{"compound": "C2H4O2SeS(11-1)", "space_group": "Pc", "method": "r2SCAN+rVV10", "surface energy [J/m2]": 0.3}
{"compound": "La-Cu-In compound La3Cu2In3", "space_group": "Cmcm", "method": "r2SCAN+rVV10", "average volume per atom [A^3/atom]": 26}
{"compound": "Y4HfN5 (yttrium hafnium nitride)", "space_group": "I4/m", "system": "N self-interstitial (N(i))", "method": "r²SCAN", "N binding energy (one added atom) [eV]": -1.00, "lattice volume expansion due to a single nitrogen interstitial [Å3]": 11.0, "difference in total cell magnetic moment (with minus without one interstitial N atom) [μ_B]": 0.00}
{"compound": "Zr-Nb-Rh compound ZrNbRh6", "space_group": "P63/mmc", "system": "(0001) slab", "method": "RPBE", "energy of nitrogen adsorption with the revised Perdew–Burke–Ernzerhof (RPBE) functional [eV]": -0.44}
{"compound": "Hg4Te3Se(100)", "space_group": "Pmn21", "method": "r2SCAN+rVV10", "surface energy [J/m2]": 0.2}
{"compound": "Ti-Rh compound TiRh8", "space_group": "I4/mmm", "system": "(301) slab", "method": "r²SCAN", "remark": "on (301), next to Rh", "activation barrier Ea for CH4(ads) dissociation calculated with the r2SCAN functional [eV]": 0.65, "r2SCAN activation energy for CH4 dissociation from the gas phase [eV]": 0.521, "r²SCAN transition state energy for dissociative chemisorption of CH4 [eV]": 0.52}
{"compound": "perovskite RhDyO3", "method": "r²SCAN", "average volume per atom [A^3/atom]": 11}
{"compound": "ferroelectric orthorhombic ZrO2", "method": "an optimally tuned hybrid with spin-orbit coupling", "calculated band gap [eV]": 6.0, "experimental value": "ZrO2 (phase not stated): band gap = 5.8 eV"}
{"compound": "Y-Ir-Al compound Y2Ir2Al", "space_group": "Immm", "system": "(112) slab", "method": "r²SCAN", "E_vac − EF [eV]": 3.6}
{"compound": "LaP3O9", "space_group": "C2221", "method": "r2SCAN+rVV10", "density [g/cm³]": 3.49, "decomposition energy ΔEd (compound minus competing phases) [meV atom⁻¹]": -4, "atomisation energy per atom [eV per atom]": 5.86, "experimental value": "LaP3O9 (amorphous): density = 3.26 g/cm³ (melt-quenched glass)"}
{"compound": "CuPt-ordered In2SbAs", "method": "r2SCAN+rVV10", "crystal elongation from the Wulff construction": 1.05, "equilibrium crystal shape (ECS) flatness": 1, "Wulff area fraction of the main facet family [%]": 46, "area-weighted mean surface energy from the Wulff construction [J/m2]": 0.59, "formation energy of a 5 nm nanoparticle [eV per atom]": -0.105, "sphericity Ψ of the equilibrium particle shape": 0.93}
{"compound": "scheelite-type NdAsO4", "method": "HSE06", "remark": "4f levels left out", "calculated direct band gap [eV]": 6.21}
{"compound": "Ca3ZnMnO6 (calcium zinc manganese oxide)", "space_group": "R-3c", "system": "(12-32) slab", "method": "r²SCAN", "surface energy [J/m2]": 1.3}
{"compound": "K3As2Te4", "space_group": "C2/c", "method": "r²SCAN", "heat of formation [eV per atom]": -0.7}
{"compound": "GeSiS4", "space_group": "I-4", "method": "the study of doping limits (r2SCAN, against HSE06's band edges)", "CBM energy minus n-type Fermi-level pinning energy [eV]": 0.375, "lowest Fermi level attainable by p-type doping, referenced to the VBM [eV]": 0.20}
{"compound": "beta-V4As3", "method": "PBEsol", "net spin moment [μ_B/atom]": 0.0}
{"compound": "Mn-Fe-Al compound Mn2Fe3Al4", "space_group": "P-3m1", "system": "(10-13) slab", "method": "r²SCAN", "E_ads(H) from r2SCAN [eV]": -0.452}
{"compound": "AlSiP3", "space_group": "Pnma", "method": "DD-r2SCANH", "calculated band gap [eV]": 0.9}
{"compound": "wurtzite InP", "space_group": "P63mc", "system": "Ni at the In position (Ni(In))", "method": "r2SCAN, against HSE06's band edges", "defect acceptor level above the valence band edge [eV]": 0.58, "deepest defect energy level (above the VBM or below the CBM, whichever is closer) [eV]": 0.58}
{"compound": "MgCd2Se3", "space_group": "Imm2", "method": "evGW0", "calculated band gap [eV]": 2.7}
{"compound": "Zr3PSe3", "space_group": "P21/m", "method": "r²SCAN", "density [g/cm³]": 5.76, "decomposition energy ΔEd (compound minus competing phases) [meV atom⁻¹]": 37, "atomisation energy per atom [eV per atom]": 5.60, "D(EF) [per eV per atom]": 0.36}
{"compound": "Mg-Ag compound Mg7Ag2", "space_group": "P-3m1", "system": "(10-10) slab", "method": "r²SCAN", "surface energy [J/m2]": 0.9}
{"compound": "BaP8 (barium phosphide)", "space_group": "P-1", "method": "DD-r2SCANH with spin-orbit coupling", "excess of the smallest direct bandgap over the fundamental bandgap at the DD-r2SCANH level [eV]": 0.38}
{"compound": "rorisite (CaClF)", "space_group": "P4/nmm", "system": "F vacancy", "method": "the study of a defect in HSE06 (on r2SCAN+rVV10's structures)", "HSE06 defect acceptor level above the VBM [eV]": 6.65, "distance of the deepest anion-vacancy transition level from the closest band edge in HSE06 [eV]": 1.86, "HSE06 donor ionization energy [eV]": 1.86}
{"compound": "LaKSiSe4", "space_group": "P21", "method": "the study of doping limits (r2SCAN, against HSE06's band edges)", "CBM energy minus n-type Fermi-level pinning energy [eV]": 0.884}
{"compound": "Li-Ir-Al compound LiIr4Al3", "space_group": "I4/mmm", "method": "r2SCAN, from the Fermi surface", "average unscreened plasma frequency [eV]": 7.23}
{"compound": "AgPd3S4 (silver palladium sulfide)", "space_group": "P42/m", "method": "r2SCAN, harmonic", "min. optical phonon freq. at Γ (DFT-r2SCAN, neg. if imag.) [cm-1]": 69, "largest vibrational wavenumber at the Brillouin-zone centre (r2SCAN, LO shift omitted) [cm-1]": 381, "lowest cell-doubling phonon frequency (r2SCAN, negative if imaginary) [cm-1]": 36, "frequency of the most unstable phonon mode from r2SCAN (negative, or 0 if all modes are stable) [cm-1]": 0, "phonon cutoff frequency from r2SCAN [cm-1]": 381, "first moment of the normalized r2SCAN phonon density of states [cm-1]": 216}
{"compound": "Li3MnO3", "space_group": "P42/mnm", "method": "HSE06", "calculated direct band gap [eV]": 4.03}
{"compound": "In2TeSe2", "space_group": "R-3m", "method": "r2SCAN+rVV10", "calculated band gap [eV]": 0.0}
{"compound": "MgCd2ZnTe4 (magnesium cadmium zinc telluride)", "space_group": "I-4", "method": "the study of doping limits (r2SCAN, against HSE06's band edges)", "CBM energy minus n-type Fermi-level pinning energy [eV]": -0.05, "lowest Fermi level attainable by p-type doping, referenced to the VBM [eV]": -0.07, "larger of the doping-limit offsets EC − E_lim(n) and E_lim(p) − EV [eV]": -0.05}
{"compound": "Pb7BeTi8O24 (lead beryllium titanium oxide)", "space_group": "Pm", "method": "B3LYP", "average volume per atom [A^3/atom]": 14}
{"compound": "Zr10Al3Sb3 (zirconium aluminum antimonide)", "space_group": "P-62m", "method": "r²SCAN", "shear modulus [GPa]": 64, "Young's modulus E [GPa]": 161}